| formula | system | method | remark | IR band intensity per simulation cell (electric field along the surface normal) [km/mol] |
|---|---|---|---|---|
| (101) surface of α-cristobalite SiO2 with 4.9 Q³ silanols/nm² | band of the antisymmetric deformation of CH3 bonded to O (6 modes per cell) at the reacting site before the step O-Hf(OMe)3* → O-HfH(OMe)2* + H2C=O (earlier: Hf(OMe)4 monomer binds at O-H and loses OMe as MeOH), cell covering 1.6 square nanometres | DFT (PBEsol) | not checked against measurements | 6.4 |